compound, case, theory, remark, result
the reaction CH3CH2OH* → CH2CH2OH* + H* on Mo(110) precovered with 2.3 (Cp) per nm², 1.75 nm² cell, RPBE//rev-vdW-DF2, "the reactant is unbound in this method, so this means little", activation energy (Ea) relative to the adsorbed reactant state 1.03 eV
"surface reaction of Cu(1-dimethylamino-2-propoxide)2*, Cu(dmap)2* → Cu(CH₃N(CH₃)CH₂CH(CH₂)O)(dmap)* + H*, on Al-terminated θ-CuAl₂(001) with 2.7 CH₃CH(CH₂)CH₃ per nm² already adsorbed", "1.83 nm² cell, dmap: 1-dimethylamino-2-propoxide", r2SCAN+rVV10//rev-vdW-DF2, "the same calculation in rev-vdW-DF2 missed its lab check on clean surfaces' barriers; the surface itself rearranges; the layer rearranges into a higher form than its reference, and a lower one may exist; the search may have missed a lower arrangement of the layer", activation energy (Ea) relative to the adsorbed reactant state 2.04 eV
the reaction CHCHCHC* → CHCHCH* + C* on Rh(100), -, r2SCAN+rVV10//rev-vdW-DF2, the same calculation in rev-vdW-DF2 missed its lab check, activation energy (Ea) relative to the adsorbed reactant state 0.66 eV
the reaction AlH2F* → AlHF* + H* on Al/Ru-terminated RuAl(110), -, RPBE//rev-vdW-DF2, the top lies below the separated reactants or products, activation energy (Ea) relative to the adsorbed reactant state 0.04 eV; apparent activation energy relative to the gas-phase reactant -3.25 eV
NH₂(ads) → NH(ads) + H(ads) on Al-terminated Ni₂Al₃(101̄1), -, optB88-vdW//rev-vdW-DF2, the same calculation in rev-vdW-DF2 missed its lab check, activation energy (Ea) relative to the adsorbed reactant state 1.56 eV
HCOOH(a) → HCO(a) + OH(a) on Ir(111) precovered with 2.9 × 10¹⁴ PF₃/cm², supercell area of 1.03 nm², rev-vdW-DF2, this method missed its lab check on clean surfaces' barriers, "activation energy (Ea) relative to the adsorbed reactant state 0.44 eV; reverse barrier height, Eb,rev, from products at infinite separation on the surface 0.29 eV; change in apparent activation energy relative to the clean surface, both measured from the gas phase 0.04 eV"
reaction Hf(N(CH3)2)3(NH3)* → Hf(N(CH3)2)3(NH2)* + H* on Hf/N-terminated HfN(100), -, RPBE//rev-vdW-DF2, "the barrier may be too low, as DFT didn't follow the whole path", activation energy (Ea) relative to the adsorbed reactant state 0.36 eV
HF* → F* + H* step on Si-terminated Mo₃Si(110) carrying a preadsorbed fluorine density of 17.7 per nm², supercell area of 1.35 nm², r2SCAN+rVV10//rev-vdW-DF2, "the same calculation in rev-vdW-DF2 missed its lab check on clean surfaces' barriers; the surface itself rearranges; the barrier may be too high, as the path starts above the reactants' lowest state; the layer rearranges into a higher form than its reference, and a lower one may exist", activation energy (Ea) relative to the adsorbed reactant state 1.95 eV
reaction H2* → 2 H* on Si-terminated PtSi(011) (axes b < a < c) precovered with 6.3 Cl per nm², supercell area of 1.58 nm², RPBE//rev-vdW-DF2, the surface itself rearranges, "activation energy (Ea) relative to the adsorbed reactant state 0.87 eV; reverse barrier height, Eb,rev, from products at infinite separation on the surface 0.65 eV; apparent activation energy relative to the gas-phase reactant 0.87 eV; change in apparent activation energy relative to the clean surface, both measured from the gas phase 0.36 eV"
surface dissociation step CH₃CH(CH₃)NH* + * → CH₃CH(CH₃)N* + H* on Co/Si-terminated CoSi₂(110), -, RPBE//rev-vdW-DF2, -, activation energy (Ea) relative to the adsorbed reactant state 1.16 eV
the reaction SiBrCl2* → SiBrCl* + Cl* on Si-terminated Mo5Si3(110), -, optB88-vdW//rev-vdW-DF2, the same calculation in rev-vdW-DF2 missed its lab check, activation energy (Ea) relative to the adsorbed reactant state 0.32 eV
reaction SiH3CH3* → CH3* + SiH3* on Ni-terminated δ-Ni2Si(100) (axes b < a < c) precovered with 5.7 Cl per nm², supercell area of 1.05 nm², RPBE//rev-vdW-DF2, "the layer rearranges into a higher form than its reference, and a lower one may exist; the barrier may be too low, as DFT didn't follow the whole path", "activation energy (Ea) relative to the adsorbed reactant state 1.48 eV; reverse barrier height, Eb,rev, from products at infinite separation on the surface 1.01 eV; apparent activation energy relative to the gas-phase reactant 0.95 eV"
the reaction COH* → CO* + H* on Al-terminated D023-ZrAl3(110), -, RPBE//rev-vdW-DF2, -, activation energy (Ea) relative to the adsorbed reactant state 0.54 eV
splitting of surface-bound SiHCl₃ into adsorbed SiCl₃ and one hydrogen adatom on the silicon-terminated (101̄2) face of TaSi₂ precovered with 15.7 fluorine atoms per square nanometer, supercell area of 1.53 nm², rev-vdW-DF2, "this method missed its lab check on clean surfaces' barriers; the surface itself rearranges; the layer rearranges into a lower form than its reference; the layer has a lower arrangement that the search missed; counts from the reactant's rearranged layer; the top may be too high, as its layer is in a higher form than the reactant's; the search may have missed a lower arrangement of the layer; may include a further rebuilding of the surface", activation energy (Ea) relative to the adsorbed reactant state 2.05 eV
reaction Ru(C6H6)(tmm)* → Ru(tmm)* + C6H6* on Ru(0001) precovered with 10.1 O per nm², "1.59 nm² cell, tmm: trimethylenemethane", r2SCAN+rVV10//rev-vdW-DF2, "the same calculation in rev-vdW-DF2 missed its lab check on clean surfaces' barriers; the path may rise further; only an estimate, as no saddle converged", activation energy (Ea) relative to the adsorbed reactant state 0.73 eV; apparent activation energy relative to the gas-phase reactant -0.65 eV
CH₃C(CH₂)NCHCHNC(CH₃)CH₃* dissociation to CH₃C(CH₃)NCHCHN* + CH₃CCH₂* on NiAl(100)-Al, -, r2SCAN+rVV10//rev-vdW-DF2, "the same calculation in rev-vdW-DF2 missed its lab check; the barrier may be too low, as DFT didn't follow the whole path", activation energy (Ea) relative to the adsorbed reactant state 0.81 eV
the reaction TiBr4* → TiBr3* + Br* on Al-terminated γ-TiAl(110) precovered with 6.6 C2H5 per nm², 1.37 nm² cell, rev-vdW-DF2, "this method missed its lab check on clean surfaces' barriers; the surface itself rearranges; the program warned about an electronic state; the barrier may be too high, as the path starts above the reactants' lowest state; the layer rearranges into a higher form than its reference, and a lower one may exist; may include a further rebuilding of the surface", activation energy (Ea) relative to the adsorbed reactant state 2.07 eV
"transfer of one hydrogen atom from SiH₂I₂* to the surface, leaving SiHI₂*, on Co/Si-terminated CoSi(100) at an initial coverage of 20.5 Co* per nm²", supercell area of 1.17 nm², optB88-vdW//rev-vdW-DF2, the same calculation in rev-vdW-DF2 missed its lab check on clean surfaces' barriers; an adsorbed state may be short-lived; it may split as it lands; the saddle is mainly another motion than the bond's breaking; further bonds break past the saddle, activation energy (Ea) relative to the adsorbed reactant state 0.10 eV
"SiH₂I₂* dissociation to SiHI₂* + H* on the Ru/Si termination of CsCl-type RuSi(110), Si-precovered at 14.4 nm⁻²", supercell area of 0.97 nm², optB88-vdW//rev-vdW-DF2, the same calculation in rev-vdW-DF2 missed its lab check on clean surfaces' barriers; the surface itself rearranges, "activation energy (Ea) relative to the adsorbed reactant state 0.55 eV; reverse barrier height, Eb,rev, from products at infinite separation on the surface 1.28 eV; apparent activation energy relative to the gas-phase reactant -0.11 eV"
surface step SiH₃CH₃* → CH₃* + SiH₃* on Si-terminated tetragonal MoSi₂(112) with a preadsorbed PF₃ coverage of 4.0 nm⁻², supercell area of 1.24 nm², optB88-vdW//rev-vdW-DF2, "the same calculation in rev-vdW-DF2 missed its lab check on clean surfaces' barriers; the surface itself rearranges; the layer rearranges into a lower form than its reference; the layer has a lower arrangement that the search missed; counts from the reactant's rearranged layer; the top may be too high, as its layer is in a higher form than the reactant's; the search may have missed a lower arrangement of the layer; only an estimate, as no saddle converged", activation energy (Ea) relative to the adsorbed reactant state 2.20 eV
the reaction SiH3Br* → SiH3* + Br* on Si-terminated ZrSi2(021) (axes c < a < b), -, r2SCAN+rVV10//rev-vdW-DF2, the same calculation in rev-vdW-DF2 missed its lab check, activation energy (Ea) relative to the adsorbed reactant state 0.17 eV; apparent activation energy relative to the gas-phase reactant -0.36 eV
reaction AlH3(N(CH3)3)* → AlH2(N(CH3)3)* + H* on Al-terminated Al3Ti(110) precovered with 7.1 CH3 per nm², supercell area of 1.4 nm², r2SCAN+rVV10//rev-vdW-DF2, "the same calculation in rev-vdW-DF2 missed its lab check on clean surfaces' barriers; an adsorbed state may be short-lived; the layer has a lower arrangement that the search missed; the layer rearranges into a higher form than its reference, and a lower one may exist; the search may have missed a lower arrangement of the layer; the layer is metastable", activation energy (Ea) relative to the adsorbed reactant state 0.35 eV
elementary step Mo(NH₃)P(PF₃)₂* → Mo(NH₃)P(PF₃)* + PF₃* on the Mo/N termination of β-Mo₂N(001), -, r2SCAN+rVV10//rev-vdW-DF2, "the same calculation in rev-vdW-DF2 missed its lab check; only an estimate, as no saddle converged", activation energy (Ea) relative to the adsorbed reactant state 1.20 eV
dissociation of adsorbed CH₃F into adsorbed CH₃ and F on Si/Ti-terminated C54 TiSi₂(131) (a < b < c setting), -, rev-vdW-DF2, this method missed its lab check; a structure isn't fully relaxed, activation energy (Ea) relative to the adsorbed reactant state 0.51 eV; apparent activation energy relative to the gas-phase reactant -0.29 eV